First-principles data

crystal & space group & case & method & remark & result & measured \\
\hline
monoclinic NbS$_2$Cl$_2$ & #12 & - & PBE+D3(BJ) & - & calculated VBM–CBM gap 1.31 eV & band gap = 1.89 eV (single crystal, 298 K, indirect, optical absorption) \\
tetragonal AlNiCo$_2$(100) slab & #139 & 3.5 Å film & DFT (PBEsol) & - & average distance from each atom to its closest neighbor 2.353 Å; extent of the slab's atomic coordinates along the surface normal 2.180 Å; closest atom–atom distance 2.304 Å & - \\
orthorhombic NbTaNaKO$_6$ & #47 & - & optB86b-vdW & doubtful: it includes the strain energy of another functional's geometry & heat of formation -2.80 eV atom⁻¹ & - \\
rhombohedral ZnCdO$_2$ & #160 & neutral Cd vacancy defect (Vac$_{\mathrm{Cd}}$), 28-atom cell, from the pure elements & PBE+D3 & doubtful: it includes the strain energy of another functional's geometry & ΔE$_f$ 4.45 eV & - \\
HfIr3 & Pm-3m & Mn substituting for Hf, 1 in 8 & DFT (PBEsol) & - & density of states N(E) averaged over approximately E$_F$ ± 0.4 eV 0.703 states/eV per atom & - \\
tetragonal Al$_3$Ga$_2$PAs$_4$(100) slab & #119 & 4.0 Å film & DFT (PBEsol) & - & electron affinity (EA) 3.81 eV & - \\
trigonal MgSr$_2$H$_6$ & #164 & neutral interstitial Li (Li$_{\mathrm{i}}$), 27-atom cell & PBE+D3(BJ) & doubtful & cell spin magnetic moment 0.404 Bohr magnetons; max. atomic spin moment m$_s$ 0.014 Bohr magnetons & - \\
monoclinic Al$_2$Ga & #12 & neutral antisite Ga on the Al sublattice (Ga$_{\mathrm{Al}}$) (next to 6 Al and 6 Ga), 36-atom cell, Ga-rich & PET-OMAD-S (machine-learned potential) & - & ΔE$_f$ 0.07 eV & - \\
cubic Sn$_3$Fe$_8$Ti$_4$C & #221 & - & DFT-LDA & - & calculated VBM–CBM gap 0.00 eV & - \\
trigonal Al$_2$PAs(11$\bar{2}$0) slab & #156 & 5.9 Å film & DFT (PBE) & - & electron affinity (EA) 4.46 eV & - \\
As1 F6 K1 Rb2 & Fm-3m, cubic & - & SevenNet-l3i5+D3(BJ) (machine-learned potential) & - & V/N 19.2 Å^3/atom & - \\
tetragonal InCuTe$_2$ & #115 & freestanding sheet, 1 layer & PBE+D3(BJ) & - & energy of cleavage 0.47 J/m^2 & - \\
Pt4GeSi3 & Pm & Co substituting for Pt (site 3 of 4), 1 in 16 & DFT (PBEsol) & - & density of states N(E) averaged over approximately E$_F$ ± 0.4 eV 0.264 states/eV per atom & - \\
monoclinic Al$_4$GaN$_5$ & #12 & neutral Al vacancy defect (Vac$_{\mathrm{Al}}$) (site 2 of 2), 30-atom cell, from the pure elements & DFT (PBE) & - & ΔE$_f$ 6.95 eV & - \\
β-CrCsCl$_3$ & - & - & vdW-DF & not the ground state; doubtful: it includes the strain energy of another functional's geometry & heat of formation -1.75 eV atom⁻¹ & - \\
cubic CoFeBeSi & #216 & - & DFT-LDA & - & density of states N(E) averaged over approximately E$_F$ ± 0.2 eV 0.575 states/eV per atom; Fermi velocity averaged over the Fermi surface 3.651 10⁵ m/s & - \\
Laves phase Bi$_2$Cs & #227 & Bi-site Cd (Cd$_{\mathrm{Bi}}$), 1 in 16 & DFT (r2SCAN) & doubtful & density of states N(E) averaged over approximately E$_F$ ± 0.4 eV 0.354 states/eV per atom & - \\
trigonal GaIn$_2$PAs$_2$ & #156 & - & MACE-MPA-0 (machine-learned potential) & - & heat of formation -0.26 eV atom⁻¹ & - \\
hexagonal Ga$_2$TeSe & #187 & Te-site Bi (Bi$_{\mathrm{Te}}$), 1 in 8 & r²SCAN+rVV10 & doubtful: the moment doesn't fit the electron count, so bands are partly filled on this k-mesh & cell spin magnetic moment 0.556 Bohr magnetons; max. atomic spin moment m$_s$ 0.214 Bohr magnetons & - \\
Sc2InN3 & P-3m1 & neutral Sc vacancy, under +3% of biaxial strain in the (0001) plane ({111} on the underlying cubic axes), 24-atom cell, from the pure elements & DFT-LDA & - & ΔE$_f$ 9.65 eV & - \\
rhombohedral Pb$_2$SSe(11$\bar{2}$0) slab & #166 & 4.2 Å film & DFT-LDA & doubtful: it includes the strain energy of another functional's geometry & surface energy γ 0.36 J/m^2 & - \\
hexagonal Ga$_3$ScC$_3$ & #187 & - & DFT (PBEsol) & - & density of states N(E) averaged over approximately E$_F$ ± 0.2 eV 0.562 states/eV per atom & - \\
monoclinic W$_2$Se$_3$Te & #12 & freestanding sheet, 1 layer & HSE06@PBE & - & calculated min. direct gap 1.991 eV & - \\
orthorhombic CuSr$_2$O$_3$(100) slab & #71 & 3.6 Å film & DFT (PBEsol) & - & work function φ 0.67 eV & - \\
Sc4AlGaN6 & C2/m & (010) surface, 4.6 Å film & vdW-DF-cx & - & work function φ 2.85 eV & - \\
cubic NiSiAs(110) slab & #216 & 5.9 Å film & DFT (r2SCAN) & doubtful: it includes the strain energy of another functional's geometry & surface energy γ 0.53 J/m^2 & - \\
Cs2TeI6 & Fm-3m & - & PET-OMat-S (machine-learned potential) & - & heat of formation -0.97 eV atom⁻¹ & - \\
trigonal Mg$_3$STe$_2$(11$\bar{2}$0) slab & #156 & 10.9 Å film & DFT (r2SCAN) & - & electron affinity (EA) 3.12 eV & - \\
L11 CuPt(11$\bar{2}$0) slab & #166 & 8.2 Å film & PET-OMAD-S (machine-learned potential) & - & surface energy γ 2.17 J/m^2 & - \\
monoclinic Ga$_2$Li$_2$SeS$_3$ & #8 & - & DFT (PBEsol) & - & bulk elastic modulus 43 GPa & - \\
Bi2Sb2STe5 & Pm & Br substituting for S, 1 in 4 & PBE+D3 & - & calculated maximum gap around the Fermi energy 0.397 eV; calculated HOMO-LUMO energy gap ΔE$_{HL}$ 0.000 eV & - \\
orthorhombic Sn$_2$GeSiO$_8$ & #35 & neutral O self-interstitial (O$_{\mathrm{i}}$), 48-atom cell & rev-vdW-DF2 & - & calculated maximum gap around the Fermi energy 1.672 eV; calculated HOMO-LUMO energy gap ΔE$_{HL}$ 1.672 eV & - \\